Calculated properties

formula, symmetry, functional, result
Y2CoAu, P4/mmm, r2SCAN meta-GGA, shortest Y–Co bond length 2.97 angstrom; shortest Y–Au bond length 3.09 angstrom
CsAg2AlF6, R-3, r2SCAN meta-GGA, shortest Al–F bond length 1.82 angstrom; shortest Ag–F bond length 2.34 angstrom; shortest Cs–F bond length 2.97 angstrom
ReCs5O6, "C2/m, No. 12", r2SCAN meta-GGA, shortest Re–O bond length 1.90 angstrom; shortest Cs–O bond length 2.85 angstrom
NpCrTl2O8, "Cmmm, No. 65", r2SCAN meta-GGA, shortest Cr–O bond length 1.85 angstrom; shortest Np–O bond length 2.03 angstrom; shortest Tl–O bond length 2.21 angstrom
C6H18N2O6S2Zn, C2/c, r2SCAN+rVV10, shortest N–H bond length 1.04 angstrom; shortest H–C bond length 1.09 angstrom; shortest O–S bond length 1.52 angstrom; shortest Zn–O bond length 1.93 angstrom
Ba2Mg9Al3, C2/c, r2SCAN meta-GGA, shortest Mg–Al bond length 2.90 angstrom; Mg–Mg nearest-neighbor distance 2.97 angstrom; shortest Ba–Mg bond length 3.46 angstrom
Ca2Cu3AgAs4, P-4m2, r2SCAN meta-GGA, shortest Cu–As bond length 2.35 angstrom; shortest Ag–As bond length 2.61 angstrom; shortest Ca–As bond length 3.15 angstrom
Pt3Rh4V, "I4/mmm, No. 139", r2SCAN meta-GGA, shortest Rh–Pt bond length 2.65 angstrom; shortest V–Rh bond length 2.65 angstrom; Pt–Pt nearest-neighbor distance 2.72 angstrom
C26H42Si2, "P-1, No. 2", r2SCAN+rVV10, shortest C–H bond length 1.09 angstrom; C–C nearest-neighbor distance 1.23 angstrom; shortest Si–C bond length 1.84 angstrom
VLaON2, "P1, No. 1", r2SCAN meta-GGA, shortest V–N bond length 1.69 angstrom; shortest V–O bond length 1.86 angstrom; shortest La–O bond length 2.41 angstrom
ZnRhNd, "Pnma, No. 62", r2SCAN meta-GGA, shortest Rh–Zn bond length 2.62 angstrom; shortest Nd–Rh bond length 2.85 angstrom
Fe5B2P, "I4/mcm, No. 140", r2SCAN meta-GGA, B–B nearest-neighbor distance 1.81 angstrom; shortest Fe–B bond length 2.15 angstrom; shortest Fe–P bond length 2.34 angstrom
Ag2Pd2La7, "Imm2, No. 44", r2SCAN meta-GGA, shortest La–Pd bond length 2.96 angstrom; shortest La–Ag bond length 3.15 angstrom
Gd2SiAt2, "P-3m1, No. 164", r2SCAN+rVV10, shortest Gd–Si bond length 2.92 angstrom; shortest Gd–At bond length 3.26 angstrom
V2SrAs2, "I4/mmm, No. 139", r2SCAN meta-GGA, shortest V–As bond length 2.52 angstrom; shortest Sr–As bond length 3.29 angstrom
C4H9N, "P21/c, No. 14", r2SCAN+rVV10, shortest H–N bond length 1.03 angstrom; shortest C–H bond length 1.09 angstrom
Cu2AsSe4, "P-42m, No. 111", r2SCAN meta-GGA, shortest Cu–Se bond length 2.38 angstrom; shortest As–Se bond length 2.39 angstrom
Cs3AgMg2Br8, P-3m1, r2SCAN+rVV10, shortest Mg–Br bond length 2.43 angstrom; shortest Ag–Br bond length 2.84 angstrom; shortest Cs–Br bond length 3.44 angstrom
Y8C3As2, "C2/m, No. 12", r2SCAN meta-GGA, shortest Y–C bond length 2.46 angstrom; shortest Y–As bond length 2.84 angstrom
Zr6As2O, "C2/m, No. 12", r2SCAN meta-GGA, shortest Zr–O bond length 2.27 angstrom; shortest Zr–As bond length 2.74 angstrom
Al2ZnPtY, "I4mm, No. 107", r2SCAN meta-GGA, shortest Pt–Al bond length 2.48 angstrom; shortest Pt–Zn bond length 2.49 angstrom; shortest Y–Zn bond length 3.12 angstrom
PdLaBa2O6, "Fm-3m, No. 225", r2SCAN meta-GGA, shortest Pd–O bond length 1.97 angstrom; shortest La–O bond length 2.31 angstrom; shortest Ba–O bond length 3.03 angstrom
InZn6Sr2, "P-3m1, No. 164", r2SCAN meta-GGA, Zn–Zn nearest-neighbor distance 2.57 angstrom; shortest Zn–In bond length 2.91 angstrom; shortest Sr–Zn bond length 3.25 angstrom
C8H24FeGe4N2S10, "I-4, No. 82", r2SCAN+rVV10, shortest H–C bond length 1.09 angstrom; shortest N–C bond length 1.49 angstrom; shortest Ge–S bond length 2.17 angstrom; shortest Fe–S bond length 2.31 angstrom
Y3CSe2, "Fddd, No. 70", r2SCAN meta-GGA, shortest Y–C bond length 2.54 angstrom; shortest Y–Se bond length 2.80 angstrom
ZrMg4Sc, "Pmmm, No. 47", r2SCAN meta-GGA, Mg–Mg nearest-neighbor distance 2.87 angstrom; Sc–Sc nearest-neighbor distance 3.13 angstrom; Zr–Zr nearest-neighbor distance 3.13 angstrom
Co15Fe2Y2, "R-3m, No. 166", r2SCAN meta-GGA, Co–Co nearest-neighbor distance 2.37 angstrom; Fe–Fe nearest-neighbor distance 2.37 angstrom; shortest Y–Co bond length 2.94 angstrom
Cs2K3NaBr6, C2/m, r2SCAN+rVV10, shortest Na–Br bond length 3.08 angstrom; shortest K–Br bond length 3.20 angstrom; shortest Cs–Br bond length 3.50 angstrom
MnSb2H4F16, "P-1, No. 2", r2SCAN+U+rVV10, shortest H–F bond length 0.95 angstrom; shortest Sb–F bond length 1.87 angstrom; shortest Mn–F bond length 2.10 angstrom
AcAg2KI6, "R-3, No. 148", r2SCAN+rVV10, shortest Ag–I bond length 2.75 angstrom; shortest Ac–I bond length 3.26 angstrom; shortest K–I bond length 3.40 angstrom
In2Pd4LaSr, "P-6m2, No. 187", r2SCAN meta-GGA, shortest Pd–In bond length 2.73 angstrom; shortest La–Pd bond length 2.96 angstrom; shortest Sr–Pd bond length 3.22 angstrom
VRh2Ge, "Pmmn, No. 59", r2SCAN meta-GGA, shortest Rh–V bond length 2.59 angstrom; shortest Rh–Ge bond length 2.64 angstrom